Relaxed structures from a DFT study of Te on S's site in Ge4SeS3 (P-1)

They can include metastable forms and reference structures, such as a clean host or a free molecule. Learned potentials proposed many of the starting structures, and made any amorphous part.

A periodic cell (Ge32S23Se8Te), relaxed in r2SCAN+rVV10:
64
Lattice="2.3529 -11.3034 -0.0003 -11.5463 -0.0593 -0.0006 -3.515 2.8268 -10.6645" pbc="T T T"
Ge -1.073 -7.391 -9.471
Ge -6.838 -7.44 -9.422
Ge -10.295 -4.638 -9.376
Ge -4.508 -4.621 -9.368
Ge -8.025 -1.785 -9.425
Ge -2.253 -1.745 -9.437
Ge -11.466 1.007 -9.384
Ge -5.682 1.017 -9.387
S -9.208 -7.875 -9.1
S -3.441 -7.863 -9.09
S -12.686 -5.028 -9.096
S -6.898 -5.021 -9.081
S -10.401 -2.22 -9.091
S -4.626 -2.2 -9.097
S -13.857 0.613 -9.104
S -8.077 0.626 -9.078
Se -0.57 -7.75 -6.994
S -9.755 -5.03 -7.017
S -3.973 -5.017 -7.012
S -10.929 0.614 -7.026
S -5.152 0.628 -7.034
Se -6.338 -7.81 -6.937
Se -7.523 -2.158 -6.935
Se -1.758 -2.117 -6.943
Ge -9.615 -7.431 -6.727
Ge -3.827 -7.414 -6.715
Ge -7.384 -4.677 -6.709
Ge -1.598 -4.641 -6.718
Ge -10.792 -1.785 -6.718
Ge -5.006 -1.765 -6.722
Ge -8.556 0.967 -6.71
Ge -2.784 1.024 -6.719
Ge -4.419 -9.567 -3.977
Ge -7.681 -6.801 -3.958
Ge -1.923 -6.514 -3.972
Ge -11.075 -3.871 -3.961
Ge -5.311 -3.865 -3.959
Ge -9.927 -9.521 -3.933
Ge -8.896 -1.158 -3.942
Ge -3.116 -1.117 -3.921
Te -1.727 -9.217 -3.839
S -7.533 -9.2 -3.651
Se -10.948 -6.373 -3.736
Se -5.169 -6.391 -3.738
Se -6.413 -0.752 -3.73
Se -12.172 -0.733 -3.736
S -8.715 -3.542 -3.647
S -2.946 -3.514 -3.626
S -4.651 -9.182 -1.591
S -8.072 -6.351 -1.591
S -2.297 -6.31 -1.587
S -5.8 -3.53 -1.591
S -0.027 -3.478 -1.588
S -9.278 -0.701 -1.574
S 1.207 -9.148 -1.547
S -3.469 -0.726 -1.534
Ge -7.03 -9.579 -1.281
Ge -8.184 -3.933 -1.292
Ge -2.413 -3.898 -1.261
Ge -1.154 -9.617 -1.16
Ge -10.444 -6.782 -1.236
Ge -4.678 -6.761 -1.249
Ge -11.649 -1.13 -1.239
Ge -5.859 -1.114 -1.233

A periodic cell (Ge32S23Se8Te), relaxed in r2SCAN+rVV10 with forces of up to 0.11 eV/Å left:
64
Lattice="2.3529 -11.3034 -0.0003 -11.5463 -0.0593 -0.0006 -3.515 2.8268 -10.6645" pbc="T T T"
Ge -1.097 -7.625 -9.428
Ge -6.872 -7.415 -9.443
Ge -7.981 -1.758 -9.411
Ge -2.235 -1.746 -9.405
Ge -11.483 1.02 -9.374
Ge -10.066 -4.607 -9.337
Ge -4.506 -4.634 -9.301
Ge -5.712 1.008 -9.343
Te -12.753 -4.993 -9.191
S -9.244 -7.86 -9.093
S -3.471 -7.899 -9.067
S -6.922 -5.002 -9.06
S -10.328 -2.207 -9.081
S -4.592 -2.217 -9.068
S -8.09 0.639 -9.059
S -13.858 0.608 -9.047
S -9.732 -5.036 -6.974
S -10.937 0.611 -7.016
S -5.159 0.618 -6.987
Se -6.371 -7.798 -6.943
Se -0.587 -7.791 -6.931
S -4.077 -5.007 -6.921
Se -7.497 -2.142 -6.915
Se -1.749 -2.058 -6.887
Ge -9.616 -7.451 -6.713
Ge -3.867 -7.424 -6.685
Ge -7.361 -4.669 -6.672
Ge -10.769 -1.786 -6.706
Ge -4.993 -1.772 -6.693
Ge -8.574 0.988 -6.691
Ge -2.787 1 -6.663
Ge -1.728 -4.564 -6.493
Ge -9.914 -9.547 -4.011
Ge -4.15 -9.514 -3.979
Ge -7.683 -6.767 -4.002
Ge -1.918 -6.741 -3.98
Ge -11.091 -3.885 -3.992
Ge -5.33 -3.86 -3.979
Ge -8.879 -1.108 -3.969
Ge -3.106 -1.078 -3.974
Se -10.95 -6.41 -3.788
Se -12.14 -0.765 -3.762
S -7.542 -9.168 -3.683
S -1.777 -9.145 -3.682
Se -5.174 -6.385 -3.749
S -8.72 -3.507 -3.679
S -2.954 -3.484 -3.682
Se -6.37 -0.731 -3.738
S 1.143 -9.143 -1.654
S -4.624 -9.166 -1.608
S -8.083 -6.329 -1.645
S -2.298 -6.314 -1.606
S -5.792 -3.516 -1.605
S -0.024 -3.493 -1.623
S -9.27 -0.683 -1.597
S -3.484 -0.661 -1.596
Ge -7.02 -9.561 -1.321
Ge -1.235 -9.543 -1.325
Ge -10.458 -6.776 -1.288
Ge -4.678 -6.747 -1.258
Ge -8.186 -3.923 -1.324
Ge -2.403 -3.901 -1.317
Ge -11.644 -1.131 -1.268
Ge -5.856 -1.1 -1.25

A periodic cell (Ge32S23Se8Te), relaxed in r2SCAN+rVV10:
64
Lattice="2.3529 -11.3034 -0.0003 -11.5463 -0.0593 -0.0006 -3.515 2.8268 -10.6645" pbc="T T T"
Ge -6.848 -7.434 -9.41
Ge -1.095 -7.389 -9.44
Ge -10.307 -4.647 -9.352
Ge -8.021 -1.797 -9.407
Ge -2.256 -1.758 -9.408
Ge -11.471 1.009 -9.361
Ge -4.527 -4.617 -9.317
Ge -5.68 1.032 -9.341
S -9.222 -7.874 -9.077
S -3.452 -7.846 -9.071
S -12.709 -5.041 -9.059
S -10.398 -2.225 -9.07
S -13.861 0.602 -9.067
S -8.073 0.625 -9.064
S -6.922 -5.031 -9.014
S -4.617 -2.189 -9.015
S -9.777 -5.04 -6.996
S -3.993 -5.027 -6.953
S -10.931 0.604 -7.006
S -5.159 0.634 -6.979
Se -6.345 -7.814 -6.918
Se -0.571 -7.778 -6.94
Se -7.525 -2.153 -6.912
Se -1.743 -2.12 -6.915
Ge -9.611 -7.443 -6.705
Ge -3.834 -7.431 -6.696
Ge -7.405 -4.675 -6.658
Ge -1.617 -4.645 -6.683
Ge -10.781 -1.795 -6.698
Ge -5.013 -1.765 -6.657
Ge -8.56 0.969 -6.697
Ge -2.783 1.003 -6.693
Ge -1.827 -6.822 -4.157
Ge -9.929 -9.529 -3.987
Ge -4.155 -9.533 -3.986
Ge -7.685 -6.773 -3.995
Ge -11.084 -3.878 -3.979
Ge -5.321 -3.864 -3.961
Ge -8.868 -1.13 -3.968
Ge -3.112 -1.057 -3.996
Se -10.885 -6.41 -3.81
Se -12.143 -0.738 -3.756
S -7.56 -9.178 -3.682
S -1.765 -9.206 -3.729
Se -5.182 -6.397 -3.75
S -8.714 -3.524 -3.655
S -2.948 -3.452 -3.681
Se -6.364 -0.748 -3.725
S -4.676 -9.197 -1.607
S 1.117 -9.115 -1.615
S -8.064 -6.357 -1.608
S -5.778 -3.53 -1.586
S -0.018 -3.422 -1.602
S -9.261 -0.699 -1.598
S -3.488 -0.66 -1.609
Te -2.229 -6.363 -1.461
Ge -7.043 -9.6 -1.324
Ge -1.264 -9.546 -1.347
Ge -10.458 -6.761 -1.298
Ge -8.17 -3.944 -1.294
Ge -2.417 -3.666 -1.321
Ge -11.622 -1.091 -1.263
Ge -4.891 -6.808 -1.249
Ge -5.848 -1.111 -1.23

A periodic cell (Ge72S53Se18Te), relaxed in r2SCAN+rVV10 with forces of up to 0.10 eV/Å left:
144
Lattice="6.8548 8.5378 -10.6638 6.9353 8.5062 10.6651 10.3842 -8.4173 -10.6642" pbc="T T T"
Se 17.819 0.838 -17.659
Ge 14.556 1.177 -17.387
Ge 14.003 -0.958 -14.63
Ge 16.481 2.099 -14.616
Ge 13.074 4.753 -14.628
Ge 18.866 4.824 -14.612
Te 16.671 -0.603 -14.481
Se 14.342 -3.456 -14.377
Se 13.227 2.216 -14.406
Se 19.007 2.32 -14.39
S 15.436 5.142 -14.309
S 21.23 5.165 -14.315
S 13.71 -0.589 -12.251
S 12.58 5.059 -12.256
S 11.444 -3.409 -12.236
S 10.302 2.241 -12.247
S 16.06 2.313 -12.243
S 18.347 5.124 -12.244
Ge 10.194 4.662 -11.959
Ge 11.328 -0.982 -11.938
Ge 13.682 1.842 -11.918
Ge 15.954 4.73 -11.94
Ge 12.528 7.477 -11.896
Ge 18.29 7.534 -11.9
Ge 10.464 -7.307 -9.468
Ge 12.804 -4.498 -9.371
Ge 9.298 -1.669 -9.414
Ge 15.073 -1.641 -9.422
Ge 11.627 1.153 -9.363
Ge 17.403 1.179 -9.36
Ge 8.13 3.975 -9.426
Ge 13.894 4.015 -9.42
Ge 19.667 4.041 -9.427
Ge 10.46 6.797 -9.372
Ge 16.225 6.831 -9.36
Ge 21.99 6.864 -9.399
S 10.415 -4.89 -9.092
S 12.698 -2.076 -9.08
S 9.241 0.749 -9.071
S 15.017 0.774 -9.078
S 11.521 3.573 -9.078
S 17.293 3.601 -9.08
S 8.07 6.395 -9.109
S 13.836 6.431 -9.071
S 19.603 6.458 -9.085
S 10.357 9.221 -9.089
S 16.114 9.252 -9.069
S 21.883 9.288 -9.089
S 5.19 6.346 -7.053
S 7.561 -4.956 -7.001
S 6.385 0.7 -6.995
S 12.152 0.732 -7.007
S 10.969 6.38 -7.009
S 16.74 6.408 -7.003
Se 9.78 -2.061 -6.927
Se 15.557 -2.04 -6.937
Se 8.601 3.591 -6.933
Se 14.374 3.613 -6.934
Se 20.148 3.647 -6.937
Se 13.203 9.264 -6.927
Se 18.98 9.293 -6.932
Ge 9.935 -4.592 -6.714
Ge 6.521 -1.703 -6.697
Ge 12.29 -1.671 -6.71
Ge 8.757 1.065 -6.7
Ge 14.523 1.088 -6.706
Ge 5.339 3.953 -6.726
Ge 11.108 3.981 -6.708
Ge 16.882 4.006 -6.711
Ge 7.563 6.724 -6.741
Ge 13.338 6.737 -6.702
Ge 19.115 6.764 -6.712
Ge 9.933 9.629 -6.726
Ge 15.712 9.652 -6.699
Ge 5.05 1.854 -3.953
Ge 10.809 1.908 -3.954
Ge 16.575 1.924 -3.956
Ge 17.64 10.34 -3.952
Ge 14.233 13.234 -3.955
Ge 8.44 -1 -3.94
Ge 14.224 -0.976 -3.948
Ge 7.261 4.603 -3.901
Ge 13.031 4.667 -3.941
Ge 18.79 4.658 -3.933
Ge 9.653 7.568 -3.918
Ge 15.378 7.588 -3.943
Ge 11.884 10.309 -3.944
Se 5.182 -0.669 -3.72
Se 10.949 -0.612 -3.725
Se 16.727 -0.595 -3.729
S 13.179 2.265 -3.656
Se 9.76 5.04 -3.724
Se 15.532 5.061 -3.725
Se 14.388 10.709 -3.723
S 16.604 13.59 -3.651
S 7.422 2.195 -3.644
S 18.942 2.268 -3.65
S 12.037 7.909 -3.643
S 17.746 7.943 -3.642
S 2.267 -0.648 -1.578
S 8.045 -0.617 -1.568
S 13.809 -0.57 -1.582
S 4.541 2.167 -1.585
S 10.313 2.22 -1.585
S 16.076 2.244 -1.59
S 12.621 5.072 -1.573
S 14.916 7.893 -1.571
S 11.461 10.724 -1.579
S 13.743 13.547 -1.586
S 6.878 4.971 -1.523
S 9.215 7.858 -1.533
Ge 2.153 1.77 -1.291
Ge 7.928 1.803 -1.282
Ge 13.691 1.849 -1.295
Ge 12.528 7.497 -1.28
Ge 11.359 13.148 -1.294
Ge 4.483 4.577 -1.221
Ge 10.252 4.632 -1.235
Ge 16.011 4.659 -1.237
Ge 6.848 7.388 -1.158
Ge 9.092 10.286 -1.231
Ge 14.862 10.31 -1.23
Ge 13.682 15.962 -1.236
Ge 5.874 1.123 1.249
Ge 11.631 1.158 1.25
Ge 8.206 3.931 1.313
Ge 13.966 3.978 1.31
Ge 10.477 6.798 1.259
Ge 12.798 9.619 1.311
S 5.814 3.537 1.603
S 11.579 3.574 1.605
S 8.102 6.355 1.597
S 13.859 6.399 1.599
S 10.412 9.217 1.603
S 12.69 12.039 1.578
S 2.941 3.496 3.653
S 8.716 3.518 3.675
Se 10.947 6.41 3.749
S 7.542 9.173 3.659
Ge 5.311 3.85 3.966
Ge 11.088 3.881 3.974
Ge 7.677 6.773 3.963
Ge 9.914 9.539 3.966
Ge 9.61 7.454 6.719

A periodic cell (Ge32S23Se8Te), relaxed in HSE06:
64
Lattice="2.3529 -11.3034 -0.0003 -11.5463 -0.0593 -0.0006 -3.515 2.8268 -10.6645" pbc="T T T"
Ge -1.088 -7.383 -9.461
Ge -6.851 -7.434 -9.417
Ge -10.301 -4.63 -9.378
Ge -4.516 -4.616 -9.369
Ge -8.036 -1.781 -9.419
Ge -2.264 -1.738 -9.428
Ge -11.476 1.012 -9.381
Ge -5.693 1.025 -9.386
S -9.213 -7.873 -9.089
S -3.45 -7.858 -9.083
S -12.688 -5.022 -9.096
S -6.901 -5.018 -9.077
S -10.404 -2.218 -9.084
S -4.631 -2.2 -9.085
S -13.861 0.618 -9.095
S -8.084 0.629 -9.079
Se -0.579 -7.747 -6.988
S -9.759 -5.035 -7.033
S -3.977 -5.018 -7.025
S -10.937 0.611 -7.036
S -5.16 0.629 -7.045
Se -6.344 -7.808 -6.937
Se -7.531 -2.155 -6.937
Se -1.768 -2.111 -6.942
Ge -9.624 -7.431 -6.729
Ge -3.834 -7.41 -6.72
Ge -7.394 -4.677 -6.717
Ge -1.607 -4.636 -6.729
Ge -10.803 -1.781 -6.722
Ge -5.016 -1.76 -6.723
Ge -8.57 0.966 -6.721
Ge -2.795 1.023 -6.723
Ge -4.388 -9.567 -3.967
Ge -7.672 -6.802 -3.96
Ge -1.912 -6.531 -3.966
Ge -11.065 -3.876 -3.952
Ge -5.301 -3.868 -3.956
Ge -9.92 -9.527 -3.923
Ge -8.883 -1.161 -3.937
Ge -3.107 -1.115 -3.912
Te -1.713 -9.217 -3.841
Se -10.937 -6.375 -3.735
Se -5.156 -6.398 -3.739
Se -6.405 -0.759 -3.726
Se -12.159 -0.744 -3.737
S -7.533 -9.196 -3.639
S -8.711 -3.539 -3.636
S -2.942 -3.507 -3.615
S -4.647 -9.189 -1.591
S -8.064 -6.353 -1.599
S -2.294 -6.306 -1.591
S -5.792 -3.539 -1.596
S -0.024 -3.48 -1.592
S -9.277 -0.7 -1.582
S 1.211 -9.149 -1.545
S -3.472 -0.726 -1.537
Ge -7.024 -9.582 -1.28
Ge -4.667 -6.768 -1.255
Ge -8.174 -3.939 -1.293
Ge -2.406 -3.898 -1.262
Ge -1.149 -9.619 -1.177
Ge -10.429 -6.784 -1.242
Ge -11.64 -1.135 -1.246
Ge -5.854 -1.126 -1.236

A periodic cell (Ge32S23Se8Te), relaxed in DD-RSH-CAM:
64
Lattice="2.3529 -11.3034 -0.0003 -11.5463 -0.0593 -0.0006 -3.515 2.8268 -10.6645" pbc="T T T"
Ge -1.09 -7.383 -9.471
Ge -6.853 -7.435 -9.425
Ge -10.3 -4.632 -9.384
Ge -4.514 -4.617 -9.374
Ge -8.038 -1.781 -9.428
Ge -2.265 -1.738 -9.437
Ge -11.474 1.01 -9.387
Ge -5.691 1.022 -9.392
S -9.216 -7.874 -9.093
S -3.453 -7.859 -9.084
S -12.69 -5.02 -9.102
S -6.902 -5.017 -9.082
S -10.407 -2.218 -9.087
S -4.634 -2.199 -9.089
S -13.863 0.619 -9.101
S -8.084 0.63 -9.084
Se -0.58 -7.744 -6.992
S -9.759 -5.035 -7.032
S -3.977 -5.018 -7.024
S -10.937 0.61 -7.036
S -5.159 0.627 -7.046
Se -6.346 -7.806 -6.938
Se -7.533 -2.152 -6.938
Se -1.77 -2.109 -6.943
Ge -9.621 -7.432 -6.725
Ge -3.832 -7.411 -6.715
Ge -7.392 -4.678 -6.714
Ge -1.605 -4.638 -6.726
Ge -10.801 -1.783 -6.718
Ge -5.013 -1.762 -6.718
Ge -8.568 0.964 -6.719
Ge -2.793 1.023 -6.721
Ge -4.399 -9.566 -3.97
Ge -7.674 -6.801 -3.964
Ge -1.916 -6.522 -3.971
Ge -11.068 -3.875 -3.955
Ge -5.304 -3.866 -3.959
Ge -9.921 -9.525 -3.926
Ge -8.886 -1.16 -3.941
Ge -3.109 -1.115 -3.916
Te -1.71 -9.221 -3.844
Se -10.936 -6.377 -3.735
Se -5.154 -6.4 -3.738
Se -6.404 -0.76 -3.726
Se -12.157 -0.745 -3.737
S -7.533 -9.196 -3.64
S -8.712 -3.539 -3.637
S -2.943 -3.507 -3.615
S -4.645 -9.19 -1.586
S -8.061 -6.353 -1.597
S -2.291 -6.306 -1.588
S -5.791 -3.54 -1.591
S -0.023 -3.481 -1.587
S -9.274 -0.7 -1.578
S 1.214 -9.151 -1.54
S -3.469 -0.727 -1.533
Ge -7.025 -9.58 -1.274
Ge -8.175 -3.937 -1.287
Ge -2.407 -3.897 -1.256
Ge -1.147 -9.619 -1.162
Ge -10.427 -6.784 -1.233
Ge -4.666 -6.767 -1.246
Ge -11.639 -1.134 -1.238
Ge -5.852 -1.125 -1.228
